Calculations on an α-PbO2-type TiO2 supercell of 16 formula units with 1 Ti replaced by Be and another 2 by Ta (most stable configuration found, fully relaxed cell) with r²SCAN+rVV10 (remark: this method missed its lab check; the rutile cell is partly reconstructed; the rutile cell can't hold a distortion that may lower it; the α-PbO2-type cell is partly reconstructed; these methods wrongly put other TiO2 phases below rutile; the α-PbO2-type cell's phonons weren't tested) yield an energy difference ΔE relative to the rutile structure of -9.7 meV per formula unit.
With LDA, we obtain for Ce-substituted anatase TiO2 (4 Ce on Ti sites per 8 formula units) (a single unstressed quasi-random cell) (remark: the same calculation in r2SCAN+rVV10 missed its lab check; the rutile cell is partly reconstructed; the anatase cell is probably only metastable; the anatase cell is partly reconstructed; these methods wrongly put other TiO2 phases below rutile) an energy difference ΔE relative to the rutile structure of -137.9 meV per formula unit.
Calculations on lanthanum- and phosphorus-doped TiO2 anatase (1 La and 1 P in place of titanium in 8 formula units) (most stable configuration found, fully relaxed cell) with LDA (remark: the same calculation in r2SCAN+rVV10 missed its lab check; the rutile cell is partly reconstructed; the anatase cell is probably only metastable; the anatase cell is partly reconstructed; these methods wrongly put other TiO2 phases below rutile) yield an energy difference ΔE relative to the rutile structure of -27.9 meV per formula unit.
Calculations on anatase TiO2 with 2 B for Ti and 1 O vacancy in 12 formula units (lowest arrangement found, stress-free) with LDA (remark: the same calculation in r2SCAN+rVV10 missed its lab check; the rutile cell is partly reconstructed; the rutile cell can't hold a distortion that may lower it; these methods wrongly put other TiO2 phases below rutile) yield an energy difference ΔE relative to the rutile structure of 18.8 meV per formula unit.
With HSE06 on r²SCAN+rVV10 geometries, we obtain for brookite TiO2 with 2 Ge for Ti in 8 formula units (one quasi-random cell, stress-free) (remark: the same calculation in r2SCAN+rVV10 missed its lab check; these methods wrongly put other TiO2 phases below rutile; the brookite cell's phonons weren't tested) an energy difference ΔE relative to the rutile structure of -15.0 meV per formula unit.
Calculations on the 8-formula-unit anatase TiO2 cell containing 2 Sc_Ti and 2 Cl_O (most stable configuration found, fully relaxed cell) with LDA (remark: the same calculation in r2SCAN+rVV10 missed its lab check; these methods wrongly put other TiO2 phases below rutile) yield an energy difference ΔE relative to the rutile structure of 48.2 meV per formula unit.
With LDA, we obtain for TiO2 (anatase, 8 f.u.) with 1 of the Ti sites occupied by Ba and 1 of the O sites vacant (most stable configuration found, fully relaxed cell) (remark: the same calculation in r2SCAN+rVV10 missed its lab check; the rutile cell is partly reconstructed; the anatase cell is probably only metastable; the anatase cell is partly reconstructed; these methods wrongly put other TiO2 phases below rutile) an energy difference ΔE relative to the rutile structure of -95.5 meV per formula unit.
Calculations on α-PbO2-structured TiO2 with 5 Ge replacing Ti for every 8 formula units (a single unstressed quasi-random cell) with PBEsol (remark: the same calculation in r2SCAN+rVV10 missed its lab check; these methods wrongly put other TiO2 phases below rutile; the α-PbO2-type cell's phonons weren't tested) yield an energy difference ΔE relative to the rutile structure of 15.0 meV per formula unit.
Calculations on an α-PbO2-type TiO2 supercell of 8 formula units with 1 Ti replaced by Bi and another 1 by Ta (most stable configuration found, fully relaxed cell) with PBEsol (remark: the same calculation in r2SCAN+rVV10 missed its lab check; the α-PbO2-type cell is partly reconstructed; these methods wrongly put other TiO2 phases below rutile; the α-PbO2-type cell's phonons weren't tested) yield an energy difference ΔE relative to the rutile structure of -72.9 meV per formula unit.
With HSE06 on r²SCAN+rVV10 geometries, we obtain for α-PbO2-type TiO2 with 2 Y for Ti and 1 O vacancy in 16 formula units (lowest arrangement found, stress-free) (remark: the same calculation in r2SCAN+rVV10 missed its lab check; the rutile cell is partly reconstructed; the rutile cell can't hold a distortion that may lower it; the α-PbO2-type cell is partly reconstructed; these methods wrongly put other TiO2 phases below rutile; the α-PbO2-type cell's phonons weren't tested) an energy difference ΔE relative to the rutile structure of -28.8 meV per formula unit.
With r²SCAN+rVV10, we obtain for brookite TiO2:Ca (1 Ca_Ti + 1 V_O per 8 f.u.) (most stable configuration found, fully relaxed cell) (remark: this method missed its lab check; the brookite cell is partly reconstructed; these methods wrongly put other TiO2 phases below rutile; the brookite cell's phonons weren't tested) an energy difference ΔE relative to the rutile structure of -28.0 meV per formula unit.
With r²SCAN+rVV10, we obtain for substitutionally doped TiO2 (α-PbO2 prototype, 8 formula units) with Y occupying 1 of the Ti sites and Cl occupying 1 of the O sites (most stable configuration found, fully relaxed cell) (remark: this method missed its lab check; the α-PbO2-type cell is partly reconstructed; functionals give different forms of the α-PbO2-type cell; these methods wrongly put other TiO2 phases below rutile; the α-PbO2-type cell's phonons weren't tested) an energy difference ΔE relative to the rutile structure of 16.4 meV per formula unit.
Calculations on α-PbO2-type TiO2 with 1 Mg for Ti and 2 Ta for Ti in 8 formula units (lowest arrangement found, stress-free) with LDA (remark: the same calculation in r2SCAN+rVV10 missed its lab check; these methods wrongly put other TiO2 phases below rutile; the α-PbO2-type cell's phonons weren't tested) yield an energy difference ΔE relative to the rutile structure of -25.5 meV per formula unit.
Calculations on α-PbO2-type TiO2 with 2 Sc for Ti and 2 F for O in 8 formula units (lowest arrangement found, stress-free) with HSE06 on r²SCAN+rVV10 geometries (remark: the same calculation in r2SCAN+rVV10 missed its lab check; these methods wrongly put other TiO2 phases below rutile; the α-PbO2-type cell's phonons weren't tested) yield an energy difference ΔE relative to the rutile structure of -9.2 meV per formula unit.
With HSE06 on r²SCAN+rVV10 geometries, we obtain for the 8-formula-unit anatase TiO2 cell containing 1 La_Ti and 1 Cl_O (most stable configuration found, fully relaxed cell) (remark: the same calculation in r2SCAN+rVV10 missed its lab check; the anatase cell is partly reconstructed; these methods wrongly put other TiO2 phases below rutile) an energy difference ΔE relative to the rutile structure of 41.4 meV per formula unit.
With r²SCAN+rVV10, we obtain for brookite TiO2:Be (1 Be_Ti + 1 V_O per 8 f.u.) (most stable configuration found, fully relaxed cell) (remark: this method missed its lab check; the brookite cell is partly reconstructed; these methods wrongly put other TiO2 phases below rutile; the brookite cell's phonons weren't tested) an energy difference ΔE relative to the rutile structure of -14.2 meV per formula unit.
Calculations on an α-PbO2-type TiO2 supercell of 16 formula units with 1 Ti replaced by Ga and another 1 by Ta (most stable configuration found, fully relaxed cell) with LDA (remark: the same calculation in r2SCAN+rVV10 missed its lab check; these methods wrongly put other TiO2 phases below rutile; the α-PbO2-type cell's phonons weren't tested) yield an energy difference ΔE relative to the rutile structure of -27.1 meV per formula unit.
With HSE06 on r²SCAN+rVV10 geometries, we obtain for anatase TiO2 with 2 Te for Ti in 8 formula units (one quasi-random cell, stress-free) (remark: the same calculation in r2SCAN+rVV10 missed its lab check; these methods wrongly put other TiO2 phases below rutile) an energy difference ΔE relative to the rutile structure of -166.5 meV per formula unit.
With PBEsol, we obtain for anatase TiO2 with 1 N for O and 1 interstitial H in 16 formula units (lowest arrangement found, stress-free) (remark: the same calculation in r2SCAN+rVV10 missed its lab check; the rutile cell can't hold a distortion that may lower it; these methods wrongly put other TiO2 phases below rutile) an energy difference ΔE relative to the rutile structure of -63.1 meV per formula unit.
Calculations on anatase TiO2 with 1 Zn for Ti and 1 O vacancy in 16 formula units (lowest arrangement found, stress-free) with LDA (remark: the same calculation in r2SCAN+rVV10 missed its lab check; these methods wrongly put other TiO2 phases below rutile) yield an energy difference ΔE relative to the rutile structure of 5.5 meV per formula unit.
Calculations on (Ga, V) co-doped TiO2 in the α-PbO2 structure (1 Ga and 1 V on Ti sites per 8 f.u.) (most stable configuration found, fully relaxed cell) with r²SCAN+rVV10 (remark: this method missed its lab check; these methods wrongly put other TiO2 phases below rutile; the α-PbO2-type cell's phonons weren't tested) yield an energy difference ΔE relative to the rutile structure of -35.8 meV per formula unit.
Calculations on the 8-formula-unit anatase TiO2 cell containing 1 Be_Ti and 2 F_O (most stable configuration found, fully relaxed cell) with HSE06 on r²SCAN+rVV10 geometries (remark: the same calculation in r2SCAN+rVV10 missed its lab check; these methods wrongly put other TiO2 phases below rutile) yield an energy difference ΔE relative to the rutile structure of -35.6 meV per formula unit.
With r²SCAN+rVV10, we obtain for α-PbO2-type TiO2 with 1 Zn substituted for Ti and 1 O vacancy per 12 formula units (most stable configuration found, fully relaxed cell) (remark: this method missed its lab check; these methods wrongly put other TiO2 phases below rutile; the α-PbO2-type cell's phonons weren't tested) an energy difference ΔE relative to the rutile structure of -4.3 meV per formula unit.
With HSE06 on r²SCAN+rVV10 geometries, we obtain for anatase TiO2 with 1 Sc for Ti and 1 Cl for O in 8 formula units (lowest arrangement found, stress-free) (remark: the same calculation in r2SCAN+rVV10 missed its lab check; these methods wrongly put other TiO2 phases below rutile) an energy difference ΔE relative to the rutile structure of 20.3 meV per formula unit.